HSE06 hybrid DFT gives TaLuS₄ (C2/c) (ε_[001] = +1%, uniaxial) a longest Lu bond length in the first coordination shell of 2.861 Å and an average lateral strain of -0.309 %.
r2SCAN meta-GGA predicts that Zr₂Lu₃YP₆ (Amm2) has a longest Lu bond length in the first coordination shell of 2.773 Å.